We ran r2SCAN on tetragonal vanadium ruthenium silicide (V₅RuSi₂) [P4̄m2] (at the lattice parameters of V₅RuGe₂) and found that its average distance from each atom to its closest neighbor is 2.419 Å and its average nearest-neighbor distance at the 12-coordinate Si site is 2.640 Å.